Simulation summary

InLaBi₂O₆ (R3, rhombohedral); r2SCAN+rVV10; threshold energy for strong absorption (10 per micrometer): 3.670 eV; 589 nm reflectivity: 16.84 %; refractive index at 589 nm: 2.392; k (589 nm): 0.000; refractive index at 193 nm: 2.111; k (193 nm): 1.335
wurtzite-stannite HgAg₂GeS₄; DFT (r2SCAN); threshold energy for strong absorption (10 per micrometer): 2.345 eV; 589 nm reflectivity: 24.96 %; refractive index at 589 nm: 2.949; k (589 nm): 0.354; refractive index at 193 nm: 2.178; k (193 nm): 1.410
InGa3PSb3 (Amm2), -1.5% biaxial strain in the (100) plane; TASK; threshold energy for strong absorption (10 per micrometer): 2.110 eV; 589 nm reflectivity: 35.87 %; refractive index at 589 nm: 3.929; refractive index at 193 nm: 1.368; k (193 nm): 2.602
MgC2 (P42/mnm), +1.6% biaxial strain in the (001) plane, other dimensions held; DFT-PBEsol; threshold energy for strong absorption (10 per micrometer): 4.465 eV; 589 nm reflectivity: 15.46 %; refractive index at 589 nm: 2.296; k (589 nm): 0.000; refractive index at 193 nm: 1.716; k (193 nm): 1.927
Cu2SiSe3 (Cc), +3% biaxial strain in the (100) plane; LC-ωPBE; threshold energy for strong absorption (10 per micrometer): 6.118 eV; 589 nm reflectivity: 15.42 %; refractive index at 589 nm: 2.293; k (589 nm): 0.000; refractive index at 193 nm: 3.386; k (193 nm): 0.668
NaCaAs (F-43m); r2SCAN50; threshold energy for strong absorption (10 per micrometer): 4.499 eV; 589 nm reflectivity: 14.30 %; refractive index at 589 nm: 2.216; k (589 nm): 0.000; refractive index at 193 nm: 3.400; k (193 nm): 1.884
Sc4P2SbAsO16 (Immm), -2.4% uniaxial strain along [010]; DFT-PBEsol; threshold energy for strong absorption (10 per micrometer): 4.526 eV; 589 nm reflectivity: 15.39 %; refractive index at 589 nm: 2.288; k (589 nm): 0.082; refractive index at 193 nm: 2.205; k (193 nm): 0.828
CsClF₆ (R3̄, rhombohedral); DFT-PBEsol; threshold energy for strong absorption (10 per micrometer): 3.358 eV; 589 nm reflectivity: 11.49 %; refractive index at 589 nm: 2.026; k (589 nm): 0.000
2H-silver aluminium oxide, under biaxial strain of -1.2% in the (112̄0) plane; DFT-PBEsol; threshold energy for strong absorption (10 per micrometer): 2.833 eV; 589 nm reflectivity: 21.59 %; refractive index at 589 nm: 2.736; k (589 nm): 0.000; refractive index at 193 nm: 0.896; k (193 nm): 0.921
SrAsH (R3m), +1.5% biaxial strain in the (0001) plane; DFT-PBEsol; threshold energy for strong absorption (10 per micrometer): 1.712 eV; 589 nm reflectivity: 33.80 %; refractive index at 589 nm: 3.509; k (589 nm): 0.934; refractive index at 193 nm: 1.643; k (193 nm): 1.984
NbHf₂AlO₈ (I4̄m2, tetragonal), under biaxial strain of -1.6% in the (001) plane; DFT-PBEsol; threshold energy for strong absorption (10 per micrometer): 4.088 eV; 589 nm reflectivity: 14.33 %; refractive index at 589 nm: 2.218; k (589 nm): 0.000; refractive index at 193 nm: 2.535; k (193 nm): 1.025
ordered Hf₀.₂₅Zr₀.₇₅O₂ (P422, tetragonal); MS-B86bl; threshold energy for strong absorption (10 per micrometer): 4.827 eV; 589 nm reflectivity: 16.16 %; refractive index at 589 nm: 2.344; k (589 nm): 0.000; refractive index at 193 nm: 2.759; k (193 nm): 0.991
CaBeO₂ (I4̄2d, tetragonal); DFT (r2SCAN); threshold energy for strong absorption (10 per micrometer): 6.237 eV; 589 nm reflectivity: 9.195 %; refractive index at 589 nm: 1.870; k (589 nm): 0.000; refractive index at 193 nm: 2.596; k (193 nm): 0.330
SiCl3 (R-3), at 1 GPa; HSEsol; threshold energy for strong absorption (10 per micrometer): 6.401 eV; 589 nm reflectivity: 7.672 %; refractive index at 589 nm: 1.766; k (589 nm): 0.000; refractive index at 193 nm: 2.436; k (193 nm): 0.168
CuLi₂SbS₄ (Pc, monoclinic), under biaxial strain of -2% in the (001) plane; DFT-PBEsol; threshold energy for strong absorption (10 per micrometer): 1.507 eV; 589 nm reflectivity: 19.28 %; refractive index at 589 nm: 2.330; k (589 nm): 0.676; refractive index at 193 nm: 2.087; k (193 nm): 1.786
CuAg₃S₂ (I4₁/a, tetragonal), under biaxial strain of +0.8% in the (001) plane; DFT-PBEsol; threshold energy for strong absorption (10 per micrometer): 1.703 eV; 589 nm reflectivity: 41.40 %; refractive index at 589 nm: 4.156; refractive index at 193 nm: 1.730; k (193 nm): 1.730